According to SOGGA, N3 Zr4 in R-3m, no. 166 has a density of states N(E) averaged over approximately EF ± 0.2 eV of 0.578 states/eV per atom. According to PET-OMat-S (machine-learned potential), Cd5SeTe4 in R3m has an elastic constant C44 of 11.76 GPa, a Poisson's ratio (Voigt–Reuss–Hill average) of 0.333, an aggregate compressional wave velocity VP of 3.147 km s⁻¹, a transverse acoustic velocity vT in polycrystalline form of 1.574 km s⁻¹ and a ΘD (elastic) of 160.7 K. At the r2SCAN+D3(BJ)-ATM level, strontium carbonate in R3m, no. 160 shows a static dielectric constant ε0 of 7.7. In experiments on SrCO3 (Pnma), the static permittivity is 8.85. At the rMS-RPBEl level, TiSiC2 in P63mc (-3% biaxial strain in the (10-10) plane) shows a strain energy per atom of 23.12 meV atom⁻¹ and an average in-plane normal stress (+ tensile, − compressive) of -10.43 GPa. At the MACE-MPA-0 (machine-learned potential) level, SrMg2Ag3 in P6/mmm shows an incompressibility of 40 GPa. At the PET-OMat-S (machine-learned potential) level, CaPdPtGa2 in I-4m2 shows a shear modulus (VRH average) of 23.15 GPa, an E_Hill of 63.39 GPa, an elastic constant C11 of 95.65 GPa, an elastic constant C12 of 59.96 GPa, an elastic constant C13 of 80.22 GPa and an elastic constant C33 of 119.5 GPa. According to DFT (PBEsol), Al1 Ga4 In2 P7 in Imm2, no. 44 (+1% uniaxial strain along [100]) has a strain energy per atom of 0.778 meV atom⁻¹ and a uniaxial stress (tension positive) of 1.150 GPa. At the MACE-MPA-0 (machine-learned potential) level, S1 Sb2 Y3 in P-3m1, no. 164 shows an incompressibility of 64 GPa.